r2SCAN gives CeAcTaN4 in Cmcm an E above hull of 53 meV atom⁻¹, a cohesive energy of 6.44 eV/atom, a ρ_calc of 9.39 g/cm^3 and a ΔH_f (incl. SOC) of -1.490 eV/atom.
r2SCAN predicts that Hf₅VRu₄ in #123 has an average Hf Bader charge of 1.42 e, an average V Bader charge of -0.46 e and an average Ru Bader charge of -1.66 e.
r2SCAN+rVV10 gives K4HoAc3S8 in R-3m (remark: 4f levels left out) an E above hull of 23 meV atom⁻¹, a ρ_calc of 4.46 g/cm^3 and a ΔH_f (incl. SOC) of -2.160 eV/atom.
r2SCAN gives Sc₈PTe₃S₃ in #166 a shear modulus of elasticity of 47.5 GPa, an E-modulus of 118 GPa, a Poisson's ratio σ of 0.24, a ρ_calc of 4.36 g/cm^3, a bulk modulus of 75.3 GPa and a universal anisotropy index A^U of 0.45.
HSE06 gives Ni₂HfGeO₆ in #146 a theoretical minimum direct band gap of 5.13 eV and a theoretical band-gap energy (incl. SOC) of 5.05 eV.
r2SCAN gives NaAg2US4 in I-4m2 an average Na Bader charge of 0.85 e, an average Ag Bader charge of 0.51 e, an average U Bader charge of 2.16 e and an average S Bader charge of -1.01 e.
r2SCAN+rVV10 predicts that C₂₄H₁₈Cl₄N₂O₈ in #2 has a K_0 of 18 GPa.
r2SCAN gives Sr₃LaRhO₆ in #167 a K_0 of 111 GPa.